{"formula": "Cu", "sg": "Fm-3m", "case": "substitutional Co-Cl pair (both on Cu sites), 108-site supercell, pair separation 4.39 Å, lattice-site separation 4.37 Å, 2 common host neighbors", "xc": "r²SCAN", "V_rel(pair) − ΣV_rel(isolated defects) [Å^3]": -0.1, "greatest distance moved by a host atom [Å]": 0.09, "Bader charge on Co [e]": 0.20, "shortest cobalt-copper distance [Å]": 2.50, "displacement of Co from the ideal lattice site [Å]": 0.01, "Bader charge on Cl [e]": -0.61}
{"formula": "SiH₃SiH₂SiH₂ on NbSi₂(10-12) with Si termination and an I precoverage of 5.2 per nm²", "case": "A = 1.53 nm²", "xc": "optB88-vdW//rev-vdW-DF2", "remark": "the same calculation in rev-vdW-DF2 missed its lab check on clean surfaces; the layer rearranges into a higher form than its reference, and a lower one may exist; an adsorbed state may be short-lived", "ΔE_ads relative to the clean surface (positive = weaker adsorption) [eV]": 0.60}
{"formula": "amorphous In-Zn oxide (In:Zn = 1:2)", "case": "H atom (neighbours Zn at 1.64 Å (which has 3 O), In at 2.18 Å (5 O); nearest O at 2.56 and 2.60 Å) at interstitial H (charge -1; as H on metal; nearest metals Zn at 1.6 Å, In at 2.2 Å, Zn at 2.4 Å, Zn at 3.1 Å and In at 3.3 Å)", "xc": "r²SCAN", "remark": "such values missed their lab check, which had only other elements; a learned potential made the glass; usually not the lowest form at this charge", "NQCC C_Q for ²H [MHz]": 0.042, "electric-field-gradient (EFG) asymmetry η": 0.43}
{"formula": "the reaction CHCHCHC* → CCHCHC* + H* on Mo/Si-terminated tetragonal MoSi2(110)", "xc": "r²SCAN+rVV10//rev-vdW-DF2", "remark": "not checked against measurements", "reaction energy at infinite separation of the adsorbed species [eV]": -0.01}